Computed values

Calculations on TaNi3 in P21/m with r²SCAN yield a net magnetic moment of 0.00 μB per atom.

Calculations on WMo2O8 in Cmmm, No. 65 with r²SCAN+rVV10 yield a density of 5.76 g/cm³, an energy above competing phases of 43 meV/atom, a cohesive energy of 6.09 eV/atom and a states at Fermi level of 0.25 per eV per atom.

Calculations on a (111)-oriented Zr2SeS2 surface in Fddd, No. 70 with r²SCAN yield a work function of 4.57 eV.

With HSE, we obtain for In6TeO12 in R-3, No. 148 a calculated least direct gap of 2.99 eV and a density of 7.19 g/cm³.